compound & space group & system & theory & computed E$_{gap}$ [eV] \\
\hline
hexagonal VSe$_2$ & P6$_3$/mmc & constrained to the VS$_2$ lattice & HSE03 & 0.0 \\